Simulation summary

With r²SCAN+rVV10, we obtain for Sr3NbSb3O (space group Pnma) a calculated EP at the smallest direct gap of 0.40 eV.
Calculations on Hf17Pd17Sn16H4 (space group I-4) with DFT-r2SCAN yield a total magnetic moment per atom of 0.0 Bohr magnetons per atom.
With r²SCAN+rVV10, we obtain for ScPdAs (space group F-43m) a formation energy from the elements of -1.1 eV per atom.
Calculations on Cu3Ge4As7 (space group R3) with a learned potential, at 300 K with vibrations, on a structure that the potential relaxed and DFT didn't yield a volume at 300 K from a machine-learned potential including vibrational effects of 21.48 Å³/atom.
With DFT-r2SCAN, we obtain for TeSeO4 (space group P42/m) a formation energy from the elements of -0.9 eV per atom.
In experiments on UV2O8 (orthorhombic, Pnma), the density is 4.43 g/cm³ (experimental density). Calculations on UV2O8 (space group C2/m) with r²SCAN+rVV10 yield a calculated density of 5.53 g/cm3, an energy above the lowest-energy combination of other phases of 40 meV/atom and an E_coh of 6.25 eV per atom.
Calculations on double perovskite La2MgZrO6 with PBEsol, of the electrons alone, at long wavelengths yield an index of refraction (n) of 2.209 and a refractive index anisotropy (Δn) of 0.051.
Calculations on ZnWN2 (space group R3m) with DFT-HSE06 yield a calculated smallest direct band-gap energy Eg,dir of 2.56 eV.
With DFT-r2SCAN, we obtain for KBiO3 (space group Cmcm) a calculated density of 6.48 g/cm3, an energy above the lowest-energy combination of other phases of 32 meV/atom and an E_coh of 3.59 eV per atom.
Calculations on Sm3BiO7 (space group Cmcm) with DFT-r2SCAN (remark: 4f levels left out) yield a calculated smallest direct band-gap energy Eg,dir of 2.01 eV.
With DFT-HSE06, we obtain for VO2F (space group Cc) a calculated smallest direct band-gap energy Eg,dir of 3.32 eV.
As measured, RbH (rock-salt, Fm-3m) has a formation enthalpy of -0.26 eV/atom (298 K). Calculations on CsCl-type RbH with DFT-r2SCAN yield a formation energy from the elements of -0.2 eV per atom.